Calculated properties

When the (001) surface of Hf4Ta4GeSi8As3SeS3 (space group P4mm) is calculated with r²SCAN, the surface formation energy is 0.3 J/m².
When the (021) surface of Cs2Te2 (space group Pbam) is calculated with r2SCAN+rVV10, the surface formation energy is 0.3 J/m².
When the (123) facet of V6Mo5Ru (space group Immm) is calculated with r²SCAN, the surface formation energy is 3.0 J/m².
We ran r²SCAN on the (102) surface of Nb5Ge3B (space group I4/mcm) (remark: perhaps lowered by a distortion) and found that its surface formation energy is 1.6 J/m².
We ran r²SCAN on the (103) facet of Ni2Pt7 (space group I4/mmm) and found that its surface formation energy is 1.9 J/m².
When the (101) facet of HfZrO4 (space group P-4m2) is calculated with r2SCAN+rVV10, the surface formation energy is 1.5 J/m².
We ran GGA-PBEsol on the (10-13) facet of Mg2Cu3Be (space group P6_3/mmc) and found that its surface formation energy is 1.6 J/m².
When the (310) surface of Ni5Pd7 (space group C2/m) is calculated with r²SCAN, the surface formation energy is 1.6 J/m².
When the (110) facet of LaNi4Si (space group Cmmm) (non-spin-polarized) is calculated with r²SCAN, the surface formation energy is 1.6 J/m².
When the (12-31) facet of Sr3Ga3Ge2SbO14 (space group P321) is calculated with r²SCAN, the surface formation energy is 1.3 J/m².
When the (311) facet of LiCaCuAl (space group F-43m) is calculated with GGA-PBEsol (remark: perhaps lowered by a distortion), the surface formation energy is 0.8 J/m².
When the (40-1) facet of Pt2Cu (space group C2/m) is calculated with r2SCAN+rVV10, the surface formation energy is 2.2 J/m².
We ran r²SCAN on the (0001) facet of CaGaAlSiN4 (space group P3_1) and found that its surface formation energy is 1.9 J/m².
We ran r2SCAN+rVV10 on the (001) facet of TeSeO4 (space group P2_1) and found that its surface formation energy is 0.5 J/m².
When the (11-1) facet of Ca3(AsO4)2 (space group C2/c) is calculated with r²SCAN, the surface formation energy is 0.8 J/m².
When the (111) facet of SnGe7 (space group P-43m) is calculated with r²SCAN, the surface formation energy is 1.1 J/m².
When the (120) facet of Cd2SnGeN4 (space group Pmn2_1) is calculated with r2SCAN+rVV10, the surface formation energy is 1.6 J/m².
When the (02-21) facet of BaAg3ZnTa3O12 (space group R-3) is calculated with r²SCAN, the surface formation energy is 0.8 J/m².
We ran r²SCAN on the (150) facet of MgAl3SnN5 (space group C222_1) and found that its surface formation energy is 2.2 J/m².
We ran r²SCAN on the (210) facet of RbBaScWO6 (space group F-43m) and found that its surface formation energy is 1.2 J/m².
When the (001) facet of Ni2IrGa3 (space group Cmmm) (non-spin-polarized) is calculated with r²SCAN, the surface formation energy is 1.6 J/m².
When the (001) facet of Sc4Hf9S24 (space group C2/m) is calculated with r2SCAN+rVV10 (remark: may be polar), the surface formation energy is 0.4 J/m².
We ran r²SCAN on the (101) facet of V7Mn6Fe2 (space group I4/mmm) and found that its surface formation energy is 2.4 J/m².
When the (11-22) facet of Ti2TaO2N (space group P3_121) is calculated with r²SCAN, the surface formation energy is 2.3 J/m².